Computed values

crystal	space group	functional	result	experiment
LaCoO3	P-1	r²SCAN	magnetisation 0.41 T; lead of parallel spins over the best other order 17 meV per magnetic atom	LaCoO3 (perovskite, pseudocubic): saturation moment per atom 0.7 μB (10 K, per Co, at 25 kOe in plane; epitaxial film, tensile-strained on SrTiO3/Si(100), SQUID magnetometry)
trigonal K3Au3Bi2	No. 164	r2SCAN+rVV10	computed band gap 1.55 eV	-
monoclinic Li2MnFeO4	No. 15	PBE+U	net magnetic moment 0.00 μB/atom	-
cubic Li3BeH5	No. 215	PBEsol, harmonic	lowest optical phonon at Γ (negative if imaginary) by PBEsol 224 cm⁻¹; highest phonon at Γ without the LO shift by PBEsol 1796 cm⁻¹; lowest phonon among the waves that double the cell (negative if imaginary) by PBEsol -119 cm⁻¹; most imaginary phonon (negative, or 0 if there is none) by PBEsol -119 cm⁻¹; top of the phonon spectrum by PBEsol 1826 cm⁻¹	-